According to HSE06 hybrid DFT, BeMg3S2Se2 in R3m, #160 has a computed minimum direct band gap of 3.552 eV and a m_h* (harmonic average over directions) of 0.604 m0.